DFT results

* reactant complex of the gas-phase addition Mo((CH3)3CN)2(N(CH3)2)2 + BH3 → MoH(BH2NC(CH3)3)((CH3)3CN)(N(CH3)2)2, spin multiplicity 1: ωB97X-D3(BJ) length of the B–H bond that is cleaved in the reaction 1.29 Å, B–H Mayer BO (bond cleaved in the reaction) 0.66, Mo–H distance (bond formed in the reaction) 1.94 Å, molybdenum-hydrogen bond order from Mayer analysis for the bond that the reaction forms 0.28, B–N distance (bond formed in the reaction) 3.32 Å, boron-nitrogen bond order from Mayer analysis for the bond that the reaction forms 0.00